Simulation summary

Compound; Symmetry; Functional; CIELAB lightness L*; a*; CIELAB b* (+ yellow, − blue); CIELAB chroma
monoclinic Ga6RhCa2; No. 12; r2SCAN meta-GGA; 83; 0.00; 3; 3
tetragonal AuNi4La2Si3; No. 115; r2SCAN meta-GGA; 78; 0.00; 9; 9
tetragonal CuTc2U; No. 123; r2SCAN meta-GGA; 84; -1; 2; 2
cubic InPtLi2; No. 216; r2SCAN meta-GGA; 89; -4; 20; 21
monoclinic Ga4Cu2Pd3; No. 12; r2SCAN meta-GGA; 81; 4; 8; 9
tetragonal GaIn2Mg; No. 123; r2SCAN meta-GGA; 95; -1; 0.00; 1
tetragonal SnEuP; No. 129; r2SCAN+rVV10; 69; 2; 2; 3
rhombohedral In2AgSr; No. 160; r2SCAN meta-GGA; 76; 3; 1; 3
Nb2RhTe4; C2/m; r2SCAN meta-GGA; 73; -1; -2; 2
rhombohedral Al7Au3Ho; No. 167; r2SCAN meta-GGA; 81; 0.00; 0.00; 0.00
WFe4Ru; F-43m; r2SCAN meta-GGA; 83; 1; 5; 5
NbMnRu2; Fm-3m; r2SCAN meta-GGA; 81; -1; -3; 3
tetragonal ZnAu2Hf; No. 123; r2SCAN meta-GGA; 77; 10; 9; 13
tetragonal Au3Cu12Pd; No. 123; r2SCAN meta-GGA; 85; 1; 8; 8
hexagonal SnAl3IrY3Si; No. 174; r2SCAN meta-GGA; 75; 2; -1; 2
Ti2MoB2; P4/mbm; r2SCAN meta-GGA; 75; 1; -2; 2
triclinic ZnAs; No. 2; r2SCAN meta-GGA; 71; -1; -1; 1
Ti2FeRu; Fm-3m; r2SCAN meta-GGA; 82; 0.00; -2; 2
orthorhombic Al5Pt2Ba; No. 71; r2SCAN meta-GGA; 78; 5; 5; 8
orthorhombic InZr2Y; No. 63; r2SCAN meta-GGA; 75; 0.00; 0.00; 0.00
cubic GaCu7; No. 225; r2SCAN meta-GGA; 85; 2; 13; 14
hexagonal Al4Zn6Sr; No. 187; r2SCAN meta-GGA; 91; -1; 1; 1
monoclinic MnH2Te2; No. 12; r2SCAN+rVV10; 68; -9; 11; 15
tetragonal InLaGe2; No. 105; r2SCAN meta-GGA; 79; 3; -4; 5
tetragonal BiPtSr; No. 109; r2SCAN+rVV10; 70; 4; 3; 5
triclinic Yb3Ge8; No. 2; r2SCAN meta-GGA; 75; 1; -2; 2
monoclinic Al2Cu4Y3; No. 12; r2SCAN meta-GGA; 80; 1; 14; 14
monoclinic Rb2NaO8; No. 12; r2SCAN meta-GGA; 16; -2; -7; 7
La2IrGa2; C2/m; r2SCAN meta-GGA; 75; 7; 6; 9
Ni8Ge2As; Immm; r2SCAN meta-GGA; 79; 2; 9; 9
orthorhombic InSb3; No. 38; r2SCAN+rVV10; 87; 0.00; -1; 1
hexagonal ordered Hf2In0.5Al0.5N; No. 187; r2SCAN meta-GGA; 75; 2; -6; 7